Calculated properties

Compound; Symmetry; Case; Method; Remark; Result
intermetallic Mn2Fe3PtNi2; Pm; neutral Ni_Mn center (next to 6 Fe, 3 Mn, 1 Ni and 2 Pt), 32-atom cell; DFT-PBEsol; doubtful: a reported test of magnetic order or of stability may not show what is said of it; "M_tot per cell 24.13 Bohr magnetons; maximum atom-resolved spin moment 2.540 Bohr magnetons"
hexagonal close-packed Al; -; Sn_Al center, 1 in 48; r2SCAN+SOC; -; near-Fermi-level density of states (DOS, window half-width ≈ 0.4 eV) 0.410 states/eV per atom
L12 InPt3; Pm-3m; Bi_In center, 1 in 8; MACE-MPA-0 (machine-learned potential); -; energy of substitution 1.17 eV
BaTiO3; Amm2; Er substituting for Ti, 1 in 8; DD-RSH-CAM; -; "theoretical E_LUMO − E_HOMO 4.865 eV; M_tot per cell 4 Bohr magnetons; maximum atom-resolved spin moment 3.946 Bohr magnetons"
scandium zinc sulfide (Sc4ZnS2); Cmcm; neutral V_Sc center (next to 2 S and 2 Zn), 28-atom cell; DFT-PBEsol; doubtful: it relaxed to a cell whose proportions differ from the given one's by over 8%; near-Fermi-level density of states (DOS, window half-width ≈ 0.4 eV) 0.698 states/eV per atom
K2MgS3SeZr; Pm; -; DFT-PBEsol; -; effective mass of electrons 0.57 m₀
copper zinc aluminum telluride (Cu2ZnAlTe4); I-42m; -; vdW-DF3-opt1; -; near-Fermi-level density of states (DOS, window half-width ≈ 0.4 eV) 0.445 states/eV per atom
CaGeP2O8; C2/c; Bi substituting for Ge, 1 in 4; DD-r2SCANH; -; "theoretical largest gap near EF 3.734 eV; theoretical E_LUMO − E_HOMO 2.895 eV; M_tot per cell 1 Bohr magnetons; maximum atom-resolved spin moment 0.201 Bohr magnetons"
trigonal H3Lu; -; neutral O_i center, 24-atom cell, H-rich; DFT-r2SCAN; -; E_form -3.18 eV
intermetallic Zr3Fe; P4/mmm; -; PET-OMat-S (machine-learned potential); -; bulk modulus B0 102 GPa
(11-20)-oriented intermetallic NiAgCu2 surface; R3m; 7.9 Å film; DFT-HSE06; doubtful: it includes the strain energy of another functional's geometry; E_surf 1.02 J m-2
yttrium lutetium oxide (YLuO3); R3c; -; HSEsol; -; effective mass of electrons 0.43 m₀
delafossite AgInO2; -; Cd_In center, 1 in 7; DFT (LDA); -; maximum atom-resolved spin moment 0.079 Bohr magnetons
tin copper chromium selenide (SnCuCr4Se8); I-4m2; Cl_Se center (next to 3 Cr and 1 Cu), 1 in 16; DFT-r2SCAN; -; "near-Fermi-level density of states (DOS, window half-width ≈ 0.4 eV) 0.240 states/eV per atom; spin polarization near the Fermi level 49.33 %; M_tot per cell 24.82 Bohr magnetons; maximum atom-resolved spin moment 3.243 Bohr magnetons"
SSb3Te4Y8; R-3m; -; DFT-HSE06; -; near-Fermi-level density of states (DOS, window half-width ≈ 0.4 eV) 0.364 states/eV per atom
intermetallic MnFe3Co2; Cmmm; -; r2SCAN+rVV10; -; "near-Fermi-level density of states (DOS, window half-width ≈ 0.2 eV) 0.519 states/eV per atom; spin polarization near the Fermi level -43.20 %; maximum atom-resolved spin moment 3.238 Bohr magnetons"